We ran PBEsol on Li2Mg2SbAs in P4mm and found that its electron effective mass is 0.27 m₀.
When trigonal Ba2H6Zn in P-3m1 is calculated with WC, the electron effective mass is 0.37 m₀.
We ran TM on orthorhombic Al2Ir3Mn3Ta3Tl in Imm2 (remark: doubtful: the gap is so narrow that the bands may be inverted) and found that its electron effective mass is 0.33 m₀.
When H2Pb2Se2BrCl in Cm is calculated with r2SCAN+rVV10, the electron effective mass is 0.65 m₀.
We ran PBEsol on monoclinic AlF2O6ScSe2 in Pm and found that its electron effective mass is 1.60 m₀.
We ran PBEsol on Na2MgZnAs2 in P-4m2 and found that its electron effective mass is 0.03 m₀.
We ran r2SCAN+rVV10 on rhombohedral In2N2Zr in R-3m and found that its electron effective mass is 1.00 m₀.
When triclinic Br5CaClMn in P1 is calculated with r2SCAN+rVV10, the electron effective mass is 0.99 m₀.
When orthorhombic Al2As3Ga in C222 is calculated with MS2 (remark: doubtful), the electron effective mass is 0.35 m₀.
When tetragonal Al2BiCuSe2 in I-4m2 is calculated with TASK, the electron effective mass is 0.15 m₀.
We ran PBEsol on orthorhombic ordered Cd0.25Zn0.75Te0.75S0.25 in Amm2 and found that its electron effective mass is 0.10 m₀.
When trigonal CaINSr in P-3m1 is calculated with mTASK, the electron effective mass is 0.65 m₀.
We ran GLLB-SC on orthorhombic ordered Mg0.25Cd0.75Se0.5Te0.5 in Cmm2 and found that its electron effective mass is 0.13 m₀.
When triclinic Ni3O8V2 in P-1 is calculated with r2SCAN, the electron effective mass is 2.08 m₀.
When monoclinic AgCuS6Sc2Sn2 in Cm is calculated with r2SCAN, the electron effective mass is 0.49 m₀.
When tetragonal MgNOY in P4/mmm is calculated with r2SCAN+rVV10, the electron effective mass is 0.30 m₀.
We ran HLE17 on orthorhombic Al4AsNP2 in Pmm2 and found that its electron effective mass is 0.27 m₀.
We ran mBEEF on orthorhombic GdMoN3 in Cmcm (remark: doubtful) and found that its electron effective mass is 0.87 m₀.
When Gd4O4SeS in C2/m is calculated with r2SCAN, the electron effective mass is 0.99 m₀.
We ran PBEsol+D3 on tetragonal ordered Cs0.5Rb0.5SrP in P4mm and found that its electron effective mass is 0.26 m₀.
We ran PBEsol on chalcopyrite N2SiZn and found that its electron effective mass is 0.35 m₀.
When orthorhombic Br2CaClK in Cmcm is calculated with r2SCAN, the electron effective mass is 0.77 m₀.
When Lu2S2BrI in Pmm2 is calculated with r2SCAN+D3(BJ), the electron effective mass is 0.59 m₀.
We ran r2SCAN+D3(BJ)-ATM on tetragonal In6N8SiZn in P-42m (remark: doubtful: the gap is so narrow that the bands may be inverted) and found that its electron effective mass is 0.05 m₀.
We ran r2SCAN on rhombohedral ordered BaS0.25Se0.75 in R-3m and found that its electron effective mass is 0.43 m₀.
When Mg4STe3 in R3m is calculated with HSEsol, the electron effective mass is 0.24 m₀.
When hexagonal AlNaO2 in P63/mmc (lattice fixed to that of AgAlO2) is calculated with LDA, the electron effective mass is 0.36 m₀.
When monoclinic BiHgOS in C2 is calculated with TASK, the electron effective mass is 0.37 m₀.
We ran HSE06+D3(BJ) on monoclinic ordered AlGaTe0.5S0.5Se2 in Pm (remark: doubtful) and found that its electron effective mass is 0.31 m₀.
We ran r2SCAN-L on LaTaN2O in Ima2 and found that its electron effective mass is 0.44 m₀.
When Hf2TiO6 in C2/m is calculated with PBEsol, the electron effective mass is 1.70 m₀.
When monoclinic C2NaO2 in C2/m is calculated with TASK, the electron effective mass is 3.17 m₀.